DFT results

Calculations on a sheet of MgGeSe2 with DFT (LDA) (remark: doubtful) yield a VBM depth below vacuum of 6.8 eV. Calculations on LuAlZr2O7 (#74) with DFT-r2SCAN yield a volume per atom of 12 Å^3/atom.